| formula | symmetry | system | theory | remark | result | experimental value |
|---|---|---|---|---|---|---|
| TiHf2NbSi4 | Pmmm | +1.6% biaxial strain in the (100) plane | GGA-PBEsol | - | density of states within about 0.2 eV of the Fermi level 0.543 states/eV per atom; energy relative to the unstrained cell 5.130 meV/atom; mean in-plane stress, positive in tension 3.249 GPa | - |
| Zr3N2 | R3m | - | r2SCAN+rVV10 | - | density of states within about 0.2 eV of the Fermi level 0.688 states/eV per atom | - |
| WNi2Al | Fm-3m | on the lattice of TiNi2Al | r2SCAN meta-GGA | - | density of states within about 0.2 eV of the Fermi level 0.581 states/eV per atom; mean Fermi velocity 4.292 10⁵ m/s; largest spin moment on one atom 0.000 μB | - |
| SnVS4 | P2/m | -1.6% uniaxial strain along [001] | PBE+D3(BJ) | - | density of states within about 0.2 eV of the Fermi level 0.436 states/eV per atom; spin polarisation near the Fermi level 62.19 %; largest spin moment on one atom 0.815 μB; energy relative to the unstrained cell 2.079 meV/atom; uniaxial stress, positive in tension -2.049 GPa | - |
| CuIrTi2 | P21/m | on the lattice of Ti2CoCu | DFT-LDA | - | density of states within about 0.2 eV of the Fermi level 0.791 states/eV per atom | - |
| CoAl | R-3m | - | r2SCAN meta-GGA | - | density of states within about 0.2 eV of the Fermi level 0.779 states/eV per atom; mean Fermi velocity 3.296 10⁵ m/s; spin polarisation near the Fermi level -63.49 %; largest spin moment on one atom 1.128 μB | - |
| CoCdO3 | P4/mmm | at 8 GPa | PBE+U | - | density of states within about 0.2 eV of the Fermi level 0.481 states/eV per atom; spin polarisation near the Fermi level -65.82 %; largest spin moment on one atom 1.911 μB | - |
| B27 titanium monosilicide | - | - | GGA-PBE | - | density of states within about 0.2 eV of the Fermi level 0.311 states/eV per atom | - |
| GeSb2Te4 | R-3m | +2% uniaxial strain along [1-100] | GGA-PBEsol | doubtful | density of states within about 0.2 eV of the Fermi level 0.339 states/eV per atom | - |
| Ru2N | R-3m | +3.6% shear strain between [0001] and [1-100] | GGA-PBEsol | - | density of states within about 0.2 eV of the Fermi level 1.061 states/eV per atom; mean Fermi velocity 4.304 10⁵ m/s | - |
| CuSrSb | P63/mmc | +2% uniaxial strain along [0001] | GGA-PBE | doubtful | density of states within about 0.2 eV of the Fermi level 0.099 states/eV per atom | - |
| cobalt (Co) | Cmcm | - | GGA-PBEsol | - | density of states within about 0.2 eV of the Fermi level 1.032 states/eV per atom; mean Fermi velocity 3.146 10⁵ m/s; spin polarisation near the Fermi level -67.07 %; largest spin moment on one atom 1.706 μB; energy relative to the I4/mmm structure 176.7 meV/atom | Co (phase not stated): ordered moment = 1.71 μB (for Co, net of 3d and 4s parts, neutron diffraction) |
| NiPtFe6 | P4/mmm | - | WC | - | density of states within about 0.2 eV of the Fermi level 1.030 states/eV per atom; spin polarisation near the Fermi level -52.78 %; largest spin moment on one atom 2.671 μB | - |
| Nb2CoInS2 | Pm | +3% biaxial strain in the (001) plane | DFT-LDA | - | density of states within about 0.2 eV of the Fermi level 0.521 states/eV per atom | - |
| Mo3WN4 | P-3m1 | +2% biaxial strain in the (0001) plane, other dimensions held | GGA-PBE | - | density of states within about 0.2 eV of the Fermi level 0.402 states/eV per atom; energy relative to the unstrained cell 19.62 meV/atom; mean in-plane stress, positive in tension 14.74 GPa | - |
| CoNi2Si6 | Immm | +2% uniaxial strain along [100] | GGA-PBE | - | density of states within about 0.2 eV of the Fermi level 0.157 states/eV per atom | - |
| beta-AgMgSb | P4/nmm | - | GGA-PBE | - | density of states within about 0.2 eV of the Fermi level 0.297 states/eV per atom | - |
| NiCuIn3 | P3m1 | - | GGA-PBEsol | - | density of states within about 0.2 eV of the Fermi level 0.224 states/eV per atom | - |
| TiGe | P63/mmc | - | PBE+SOC | - | density of states within about 0.2 eV of the Fermi level 0.459 states/eV per atom; mean Fermi velocity 3.321 10⁵ m/s | - |
| VPtGeSi | Pm | +3% biaxial strain in the (001) plane, other dimensions held | rev-vdW-DF2 | - | density of states within about 0.2 eV of the Fermi level 0.699 states/eV per atom; energy relative to the unstrained cell 26.51 meV/atom; mean in-plane stress, positive in tension 8.274 GPa | - |
| W3NbCN3 | Cm | - | GGA-PBEsol | - | density of states within about 0.2 eV of the Fermi level 0.344 states/eV per atom | - |
| gallium(III) nitride (GaN) | P-6m2 | - | r2SCAN meta-GGA | - | density of states within about 0.2 eV of the Fermi level 0.197 states/eV per atom; mean Fermi velocity 5.032 10⁵ m/s; energy relative to the wurtzite structure 954.6 meV/atom | - |
| Li2YB2C | I4/mmm | - | GGA-PBEsol | - | density of states within about 0.2 eV of the Fermi level 0.314 states/eV per atom; Drude plasma energy (mean over directions) 4.023 eV; Drude plasma energy (in the basal plane) 4.546 eV; Drude plasma energy (along c) 2.684 eV; resistivity times mean free path, ρλ (mean over directions) 16.32 10⁻¹⁶ Ω m²; resistivity times mean free path, ρλ (in the basal plane) 12.97 10⁻¹⁶ Ω m² | - |
| Nb2O3Se | P3m1 | +1.5% biaxial strain in the (0001) plane | PBE+D2 | - | density of states within about 0.2 eV of the Fermi level 1.005 states/eV per atom | - |